Simulation summary

Compound & System & Theory & Remark & Infrared intensity (per cell, field normal to the surface) [km/mol] \\
\hline
Q³ α-cristobalite SiO₂(101) surface (4.9 SiOH nm⁻²) & band of the O-H stretch of hydrogen-bonded OH bonded to Si (one mode per cell) at the reacting site before the step O-HfCl3* + MeOH → O-HfCl2(OMe)* + HCl (earlier: HfCl4 binds at O-H and loses Cl as HCl), slab model with a cell area of 1.6 nm² & rev-vdW-DF2 & not checked against measurements & 120 \\